GaAl2P3 (space group P3m1, no. 156), uniaxial strain ∥ [0001]: -1.6%
functional: AM05
E(ε) − E(0): 2.494 meV per atom
uniaxial normal stress (compression negative): -2.410 GPa

wolframite-type MgWO4 (space group P2/c), -1% biaxial strain in the (001) plane
functional: SCAN+rVV10
E(ε) − E(0): 2.294 meV per atom
average in-plane normal stress (+ tensile, − compressive): -3.081 GPa

chalcopyrite cadmium tin diarsenide (space group I-42d, no. 122), under biaxial strain of -1.5% in the (100) plane
functional: LDA
E(ε) − E(0): 2.808 meV per atom
average in-plane normal stress (+ tensile, − compressive): -1.118 GPa

Al2AsSb (space group R3m), +3% uniaxial strain along [0001], other dimensions held
functional: MACE-MPA-0 (machine-learned potential)
E(ε) − E(0): 7.782 meV per atom
uniaxial normal stress (compression negative): 3.041 GPa

ordered W0.25Mo0.75Se2 (space group P-6m2, no. 187), uniaxial strain ∥ [11-20]: +0.75%
functional: r2SCAN+rVV10
E(ε) − E(0): 0.627 meV per atom
uniaxial normal stress (compression negative): 1.288 GPa

GaAlSSe2 (space group Cc), -4.5% biaxial strain in the (001) plane
functional: PET-MAD-S 1.6 (machine-learned potential)
E(ε) − E(0): 31.71 meV per atom
average in-plane normal stress (+ tensile, − compressive): -5.275 GPa

RbMgAgTe2 (space group I-4m2), +1% uniaxial strain along [001]
functional: r2SCAN
E(ε) − E(0): 0.311 meV per atom
uniaxial normal stress (compression negative): 0.304 GPa

PtSSe (space group C2/m, no. 12), under biaxial strain of +2.4% in the (100) plane
functional: rev-vdW-DF2
E(ε) − E(0): 13.67 meV per atom
average in-plane normal stress (+ tensile, − compressive): 4.149 GPa

Hg3SeTe2 (space group I-4m2, no. 119), uniaxial strain ∥ [100]: -1.5%
functional: HISS+SOC
E(ε) − E(0): 1.246 meV per atom
uniaxial normal stress (compression negative): -0.799 GPa

zinc-blende BeS (space group F-43m), +2% biaxial strain in the (111) plane
functional: MACE-MPA-0 (machine-learned potential)
E(ε) − E(0): 7.980 meV per atom
average in-plane normal stress (+ tensile, − compressive): 4.208 GPa

Ga4B2As3Sb3 (space group P3m1, no. 156), +1.5% biaxial strain parallel to (0001), zero out-of-plane strain
functional: PBEsol
E(ε) − E(0): 4.613 meV per atom
average in-plane normal stress (+ tensile, − compressive): 2.143 GPa

AcAgOSe (space group P4/nmm, no. 129), under biaxial strain of +1% in the (110) plane
functional: PBEsol
E(ε) − E(0): 1.533 meV per atom
average in-plane normal stress (+ tensile, − compressive): 1.186 GPa

InGaAl2N4 (space group I-4, no. 82), under biaxial strain of +1.5% in the (001) plane
functional: CHGNet 0.3.0 (machine-learned potential)
E(ε) − E(0): 2.545 meV per atom
average in-plane normal stress (+ tensile, − compressive): 2.101 GPa

Cd2SnGeP4 (space group I-4), +3.6% biaxial strain in the (100) plane, other dimensions held
functional: OFR2
E(ε) − E(0): 26.47 meV per atom
average in-plane normal stress (+ tensile, − compressive): 4.665 GPa

δ-NbNi3, [010] axis strained by +2%, remaining dimensions unchanged
functional: PET-OMAD-S (machine-learned potential)
E(ε) − E(0): 4.850 meV per atom
uniaxial normal stress (compression negative): 6.420 GPa

CsCl-type RhIn (space group Pm-3m), -2% biaxial strain in the (001) plane
functional: HSE06
remark: doubtful
E(ε) − E(0): -2.234 meV per atom

ordered Sn0.5Ge3.5C (space group I-4m2, no. 119), +2% biaxial strain parallel to (100), zero out-of-plane strain
functional: r2SCAN
E(ε) − E(0): 9.347 meV per atom
average in-plane normal stress (+ tensile, − compressive): 3.777 GPa

wurtzite CdSe (space group P63mc), +1.5% uniaxial strain along [11-20]
functional: PBEsol
E(ε) − E(0): 0.824 meV per atom
uniaxial normal stress (compression negative): 0.626 GPa

LiScAlBiO6 (space group R3, no. 146), uniaxial strain ∥ [1-100]: -1.5%
functional: r2SCAN
E(ε) − E(0): 1.519 meV per atom
uniaxial normal stress (compression negative): -2.977 GPa

hcp elemental magnesium (space group P63/mmc, no. 194), [11-20] axis strained by -3.6%, remaining dimensions unchanged
functional: AM05
remark: doubtful
E(ε) − E(0): 6.330 meV per atom

Fr2WOCl5 (space group I4mm, no. 107), under biaxial strain of +3% in the (001) plane
functional: HSE06
E(ε) − E(0): 2.360 meV per atom
average in-plane normal stress (+ tensile, − compressive): 0.314 GPa

PtPdSe4 (space group P21/c, no. 14), under biaxial strain of +3% in the (001) plane
functional: rVV10
E(ε) − E(0): 14.21 meV per atom
average in-plane normal stress (+ tensile, − compressive): 2.998 GPa

B4PAsSb2 (space group R3m, no. 160), uniaxial strain ∥ [11-20]: +1%
functional: PBEsol
E(ε) − E(0): 1.160 meV per atom
uniaxial normal stress (compression negative): 2.434 GPa

CuAu-ordered copper aluminum selenide, uniaxial strain ∥ [110]: -0.8%
functional: PET-MAD-S 1.6+D3(BJ) (machine-learned potential)
E(ε) − E(0): 0.195 meV per atom
uniaxial normal stress (compression negative): -0.355 GPa

LaPtI (space group P-3m1, no. 164), +2.25% biaxial strain parallel to (0001), zero out-of-plane strain
functional: rVV10
E(ε) − E(0): 8.385 meV per atom
average in-plane normal stress (+ tensile, − compressive): 1.693 GPa

ScIn2AlN4 (space group R-3m), +3.6% biaxial strain in the (0001) plane, other dimensions held
functional: LDA
E(ε) − E(0): 43.14 meV per atom
average in-plane normal stress (+ tensile, − compressive): 16.52 GPa

Si7C (space group P-4m2, no. 115), under biaxial strain of +1% in the (001) plane
functional: MEAM (force field)
E(ε) − E(0): 1.932 meV per atom
average in-plane normal stress (+ tensile, − compressive): 1.757 GPa

HgZn3STe3 (space group P3m1, no. 156), under biaxial strain of +1.6% in the (10-10) plane
functional: MACE-MPA-0 (machine-learned potential)
E(ε) − E(0): 3.258 meV per atom
average in-plane normal stress (+ tensile, − compressive): 1.115 GPa

Ga7AlS8 (space group P3m1), -1% uniaxial strain along [11-20]
functional: rVV10
E(ε) − E(0): 0.698 meV per atom
uniaxial normal stress (compression negative): -1.010 GPa

InAl2NAs2 (space group I-4m2, no. 119), under biaxial strain of +1% in the (001) plane
functional: SCAN+rVV10
E(ε) − E(0): 1.595 meV per atom
average in-plane normal stress (+ tensile, − compressive): 1.425 GPa

Li2Ga2S3Se (space group C2, no. 5), shear strain of +2.25% between the [001] and [010] directions
functional: optB88-vdW
E(ε) − E(0): 0.796 meV per atom
shear stress σ_s: 0.538 GPa

AgTlGeF6 (space group P312), -4.5% biaxial strain in the (0001) plane
functional: r2SCAN
E(ε) − E(0): 15.29 meV per atom
average in-plane normal stress (+ tensile, − compressive): -2.968 GPa